Calculated properties

When the reaction OH* + PhCOOH → C7H5O2* + H2O (PhCOOH = benzoic acid) on amorphous HfO<sub>2</sub> with 6.7×10¹⁴ OH/cm² (supercell area of 1.19 nm²) is calculated with rev-vdW-DF2//r²SCAN+rVV10 (remark: not checked against measurements; one patch of a glass that a learned potential made), the reaction energy (from the separated reactants to the adsorbed products) is -1.40 eV and the reaction energy (from the separated reactants to the separated products, with the surface annealed) is -0.50 eV.
We ran rev-vdW-DF2 on the elementary step CCCHCHC(C)CC* + * → CHCHCC* + CCCC* on Ru(10-15) (remark: this method missed its lab check) and found that its activation barrier from the adsorbed reactant is 1.29 eV.
We ran scalar-relativistic LDA on a two-atom system of uncharged Co and Ir in free space (lowest state found, referenced to the free atoms) (remark: not checked against measurements) and found that its interaction energy (0.35 Å apart) is 7406.9 eV, its interaction energy (0.4 Å apart) is 5000.9 eV, its interaction energy (0.45 Å apart) is 3495.2 eV, its interaction energy (0.5 Å apart) is 2509.4 eV, its interaction energy (0.6 Å apart) is 1339.9 eV and its interaction energy (0.7 Å apart) is 723.2 eV.
We ran LC-ωPBE-D3(BJ)/SMD//B3LYP-D4 with no outer waters on the aqueous conversion of [Ce(C2H3O2)2(H2O)6]⁺ (capped square antiprismatic, doublet, ligand bound by 3 carboxyl O) to [Ce(C2H3O2)2(H2O)6]⁺ (bicapped square antiprismatic, doublet, ligand bound by 4 carboxyl O) (ligand, in any protonation state: acetate) (remark: not checked against measurements) and found that its standard Gibbs energy change at 25 °C is 11.1 kJ/mol.
We ran rev-vdW-DF2 on substitutional N at the S site in a freestanding 2H-WS<sub>2</sub> monolayer under a tensile biaxial strain of 4% (remark: a lower bound, as the guest's own compounds aren't counted; not checked against measurements) and found that its formation energy when neutral (W-rich, with N from N2 gas) is 0.64 eV and its formation energy when neutral (S-rich, with N from N2 gas) is 1.81 eV.
When an Al atom (bonded to 3 Cl, and to 3 N of the surface) of intact adsorbed AlCl3 on (3NH<sub>2</sub> + NH<sub>3</sub>)/AlN(0001) with one adsorbate on each top-layer Al (adsorbate coverage of 1.00 per nm²) is calculated with HSE06 ΔSCF on r²SCAN+rVV10 geometries (remark: not checked against measurements; the slab has an unscreened polarization field), the core-level Al 2p3/2 binding-energy shift (relative to Al bonded to 3 Cl in gaseous AlCl3) is -5.10 eV.
When an ordered monolayer of the amine C18H39N (R-NH2 → RNH2*, R = octadecyl) on bare (0001)-oriented α-Al<sub>2</sub>O<sub>3</sub> substrate is calculated with rev-vdW-DF2 (remark: not checked against measurements; a small difference, which magnifies errors), the reaction energy per added molecule (on going from 2.56 to 3.41 per nm², negative if favourable) is -3.0 eV and the reaction energy per added molecule (on going from 3.41 to 5.11 per nm², negative if favourable) is -2.0 eV.
We ran transition-state theory on ωB97M-V//r²SCAN+rVV10 on the etch step (*Si)2(*SiH)GeF + HF(g) → (*Si)2GeF2 + *SiH2 (HF breaking the Ge-Si dimer bond; Ge in place of the reacting Si atom) on Si(100) 2×1 with both atoms of every dimer bearing one H (cell area 1.18 nm²) (remark: r2SCAN+rVV10 missed its lab check on barriers) and found that its log10 of the rate of crossing the barrier in s⁻¹ (from the gas at 1 Torr, per free site, 25 °C) is -17.7, its log10 of the rate of crossing the barrier in s⁻¹ (from the gas at 1 Torr, per free site, 250 °C) is -8.8, its log10 of the rate of crossing the barrier in s⁻¹ (from the gas at 1 Torr, per free site, 600 °C) is -3.9, its log10 of the rate constant of crossing the barrier in s⁻¹ (from the adsorbed state, 25 °C) is -15.0, its log10 of the rate constant of crossing the barrier in s⁻¹ (from the adsorbed state, 250 °C) is -3.1 and its log10 of the rate constant of crossing the barrier in s⁻¹ (from the adsorbed state, 600 °C) is 3.2.
We ran HSE06 on r²SCAN+rVV10 geometries on Al<sub>0.75</sub>Sc<sub>0.25</sub>N, layered hexagonal, buckling suppressed by constraint, Y dopant on 16.7% of cation sites (in-plane lattice fixed to that of wurtzite (0001) at +1% biaxial strain, one Al<sub>28</sub>Sc<sub>12</sub>Y<sub>8</sub>N<sub>48</sub> special quasirandom structure) (remark: not checked against measurements) and found that its highest filled level relative to the wurtzite film's (aligned at the anions) is 1.14 eV and its lowest empty level relative to the wurtzite film's (aligned at the anions) is -0.59 eV.
We ran LAK on r²SCAN geometries on an O atom (neighbours Ga at 1.81 Å (which has 4 O), Zn at 1.91 Å (4 O), Zn at 1.94 Å (4 O); 3.72 Å from the defect) at an O vacancy holding one H (charge +1; as H on metal; the missing O was bonded to 2 Ga and 1 Zn; nearest metals Ga at 1.7 Å, Zn at 2.9 Å, Ga at 3.0 Å, Zn at 3.4 Å and Zn at 3.4 Å) in amorphous Ga-Zn oxide (Ga:Zn = 1:2) (remark: such values missed their lab check; a learned potential made the glass) and found that its quadrupole coupling C_Q of ¹⁷O is 5.55 MHz and its field-gradient asymmetry η is 0.21.
When the surface reaction Si<sub>2</sub>H<sub>6</sub>(ad) → SiH<sub>3</sub>SiH<sub>2</sub>(ad) + H(ad) on the Si termination of C54-TiSi<sub>2</sub>(111) in the presence of 8.8 preadsorbed Br atoms per nm² (A = 1.36 nm²) is calculated with r²SCAN+rVV10//rev-vdW-DF2 (remark: the same calculation in rev-vdW-DF2 missed its lab check on clean surfaces' barriers; the surface itself rearranges; the layer has a lower arrangement that the search missed; the search may have missed a lower arrangement of the layer; may include a further rebuilding of the surface; the layer is metastable), the activation barrier from the adsorbed reactant is 1.64 eV.
When Li2RhAl (space group F-43m) (r2SCAN structure) is calculated with r²SCAN + Boltzmann transport with a constant mean free path (remark: this method missed its lab check; the mean Hall coefficient's sign depends on the scattering that is assumed; the bands' parts of the mean Hall coefficient nearly cancel, so unequal scattering could change even its sign), the ordinary weak-field Hall coefficient at 295 K (negative if electron-like) is -0.237 ×10⁻¹⁰ m³/C.
We ran ωB97M-V/SMD//B3LYP-D4 on the intermediate in the aqueous cleavage of the Si-C bond of SiF3-CH3 (a cluster model of a low-k organosilicate) by OH⁻ (3 further explicit waters, etchant at 1 mol/L, associative path; at this point: adduct) and found that its Si-C Wiberg bond order (bond to the leaving group) is 0.78, its intrinsic atomic orbital charge on the central Si is 1.90 e, its intrinsic atomic orbital charge on the leaving C is -0.93 e and its Si-O Wiberg bond order (new bond) is 0.69.
When Hf<sub>0.5</sub>Zr<sub>0.5</sub>O<sub>2</sub> (polar orthorhombic Pca2₁) doped with La on 6.25% of the cation sublattice and charge-balanced by vacancies on 1.56% of O sites (on a (111) polar-phase template at +1% epitaxial strain, in its own energetically favored orientation, one Hf<sub>15</sub>Zr<sub>15</sub>La<sub>2</sub>O<sub>63</sub> quasirandom configuration) is calculated with DFT (r2SCAN) (remark: not checked against measurements), the energy relative to the polar Pca21 film is 0.0 meV per formula unit.
We ran one-shot HSE06 on r²SCAN+rVV10 orbitals and geometries on a free-standing (010) film of 12 cation layers cut from polar orthorhombic (Pca21) Hf0.5Zr0.5O2 (polar axis c, Hf and Zr in alternate planes, bare) (remark: not checked against measurements; the k-mesh can miss a band edge) and found that its electron affinity (from the bulk band edge, mean of both faces) is 2.58 eV.
When a full inhibitor layer of 1,2,4-triazole (bound by triazole + OH* → C2H2N3* + H2O) on amorphous SiO<sub>2</sub> with 4.1×10¹⁴ OH/cm² (inhibitor coverage 3.4 nm⁻² (molecules), 1.45 nm² cell) is calculated with r²SCAN+rVV10 (remark: one patch of a glass that a learned potential made; the full layer is unfavourable at 200 °C and 100 Pa; the slab has a lower form; this layer may not form), the diameter of the widest opening once the most weakly held molecule is removed is 3.4 Å, the fraction of the surface covered by the molecules' van der Waals spheres is 0.66, the diameter of the widest opening is 3.5 Å and the mean height of the molecules' top atoms above the surface is 2.0 Å.
We ran ωB97M-V/C-PCM//B3LYP-D4 on the aqueous-phase peracetic acid oxidation of the Si-Ge bond in a SiH(GeH<sub>3</sub>)<sub>2</sub>-GeH<sub>3</sub> cluster representing SiGe (3 additional explicit water molecules, 1 M etchant, stepwise oxidation) (remark: this method missed its lab check) and found that its Gibbs energy of the reactant complex relative to the separated reactants (25 °C) is 35.2 kJ/mol, its Gibbs energy of the first transition state relative to the separated reactants (Si-O forms and 2 H transfers, 25 °C) is 104.0 kJ/mol, its Gibbs energy of the intermediate relative to the separated reactants (adduct, 25 °C) is 102.4 kJ/mol, its Gibbs energy of the second transition state relative to the separated reactants (Ge-O forms, Si-Ge breaks, O-O breaks and 2 H transfers, 25 °C) is 131.5 kJ/mol and its Gibbs energy of the product complex relative to the separated reactants (25 °C) is -375.1 kJ/mol.
We ran r²SCAN+rVV10//rev-vdW-DF2 on the reaction CH3N* → CH2N* + H* on Ni/Si-terminated NiSi(111) (remark: the same calculation in rev-vdW-DF2 missed its lab check) and found that its activation barrier from the adsorbed reactant is 1.02 eV.
We ran rev-vdW-DF2 on NO adsorbed on bare W(110) (coverage 0.88 per nm², intact) (remark: the same calculation in r2SCAN+rVV10 missed its lab check; at best metastable, as a reacted form is lower in r2SCAN+rVV10) and found that its adsorption energy (negative if bound) is -3.78 eV.
When Co(0001) (FM state) with As on one Co site 1.9 Å deep is calculated with RPBE on rescaled rev-vdW-DF2 geometries (remark: the same calculation in rev-vdW-DF2 missed its lab check on pure metals), the substitution energy (As taken from gaseous AsH3 minus 3/2 H2, Co returned to ferromagnetic solid Co) is -0.04 eV and the segregation energy (from the like site 4.0 Å deep, negative if this site is favored) is 0.24 eV.
When Cl⁻ production by DEA to gas-phase WOCl<sub>4</sub>(OH<sub>2</sub>) with WOCl<sub>3</sub>(OH<sub>2</sub>) as the neutral fragment is calculated with r²SCAN-D4//ωB97X-D3(BJ) (remark: not checked against measurements), the thermochemical threshold energy at 0 K is -0.72 eV.
When interstitial O in a-InGaZnO<sub>4</sub> at a reduced density of 5.53 g/cm³ (at a site where it rests at charge 0 as a peroxide ion, with O bonded to In at 2.29 Å, In at 2.29 Å, and O bonded to In at 2.12 Å, In at 2.22 Å, In at 2.31 Å, Fermi level at the conduction band minimum, against ½O2) is calculated with HSE06 (relaxed in HSE06) (remark: a learned potential made the glass; not checked against measurements, and a related check on crystals missed; one site in one model), the formation energy (charge 0) is 1.25 eV, the formation energy (charge -1) is 0.19 eV and the formation energy (charge -2) is -1.24 eV.
When the Mo-terminated A15 Mo3Al(001) / 7 atomic planes of Ta-terminated rock-salt TaN(111) / Mo-terminated A15 Mo3Al(001) junction (layers named in order from the bottom, domain matching 5:15:5 in surface cells, strain within 2.1%, close-packed rows offset in azimuth by 13° then 13° relative to the preceding layer) is calculated with DFT (r2SCAN) (remark: this method missed its lab check; an idealized interface; it has moments that may be an artifact; a lower structure may exist), the work of adhesion (between the TaN and the upper Mo3Al) is 4.24 J/m².
We ran harmonic transition-state theory on rev-vdW-DF2 on N(CH<sub>3</sub>)<sub>2</sub>* -> CH<sub>3</sub>NCH<sub>2</sub>* + H* on PtSi(011) with Si termination, in the b < a < c setting (remark: this method missed its lab check on barriers) and found that its log10 of the forward rate constant in s⁻¹ (200 °C) is 5.2, its log10 of the forward rate constant in s⁻¹ (300 °C) is 6.4, its log10 of the forward rate constant in s⁻¹ (400 °C) is 7.3 and its log10 of the backward rate constant in s⁻¹ (300 °C, per site at unit coverages) is 6.7.